formula  symmetry  case  functional  Bader charge on a single B atom at 0.8 Å from the defect centre [e]  Bader charge on a single B atom at 1.3 Å from the defect centre [e]  q$_{Bader}$(B) for one atom 2.0 Å from the defect center (lower of 2 distinct values at this distance) [e]  net Bader charge of one boron atom located 2.0 Å from the center of the defect, for the higher-valued of 2 kinds of site there [e]  q$_{Bader}$(N) averaged over 2 atoms 2.2 Å from the defect center [e]  Bader atomic charge of a single boron atom located 2.7 Å from the centre of the defect, ranked 3rd highest by value of 3 types at that distance [e]
h-boron nitride  P6$_{3}$/mmc  O on the N site paired with antisite B on the N sublattice, defect charge -1, lattice constants taken from experiment  r2SCAN  0.78  0.79  0.96  2.25  -2.23  1.01